DFT results

With LAK on r2SCAN geometries, we obtain for a Ga atom (bonded to 5 O at 1.87 to 2.04 Å) in amorphous Ga2O3 (quenched structure 8, no defects) (remark: such values missed their lab check; a learned potential made the glass; the sign means little, as η is near 1) a C_Q(⁷¹Ga) of 8.1 MHz. With r2SCAN with semicore states, we obtain for a Ga atom (bonded to 5 O at 1.87 to 2.00 Å) in amorphous Ga-Zn mixed oxide with a molar Ga-to-Zn ratio of 5:1 (quenched structure 4, no defects) (remark: such values missed their lab check; a learned potential made the glass; the sign means little, as η is near 1) a C_Q(⁷¹Ga) of 7.8 MHz.